According to hybrid DFT (HSE06), a Pt-for-Al substitution (Pt$_{\mathrm{Al}}$) in alpha-Al$_{2}$O$_{3}$ (charge +2, spin 1/2, about C1 symmetry, nucleus: O with 3 Al at 1.89 to 2.18 Å and 1 Pt at 1.90 Å, 1.9 Å from the atom with the most spin) has a ¹⁷O HFC principal value A$_{ii}$ (lowest in magnitude) of 25.8 MHz, a ¹⁷O HFC principal value A$_{ii}$ (second largest in magnitude) of 27.8 MHz, a ¹⁷O A-tensor eigenvalue of largest magnitude of -145 MHz and a core spin-polarisation contribution to A$_{iso}$(¹⁷O) of 48.8 MHz.
According to hybrid DFT (HSE06), a pair made of a Nb-for-Hf substitution and the H interstitial (Nb$_{\mathrm{Hf}}$–H$_{\mathrm{i}}$) in baddeleyite-type HfO$_{2}$ (charge +1, spin 1/2, about C1 symmetry, nucleus: O with 1 Nb at 2.15 Å and 3 Hf at 2.16 to 2.24 Å, 2.15 Å from the atom with the most spin) has a ¹⁷O HFC principal value A$_{ii}$ (lowest in magnitude) of 1.72 MHz, a ¹⁷O HFC principal value A$_{ii}$ (second largest in magnitude) of 2.85 MHz, a ¹⁷O A-tensor eigenvalue of largest magnitude of -6.81 MHz and a core spin-polarisation contribution to A$_{iso}$(¹⁷O) of 0.80 MHz.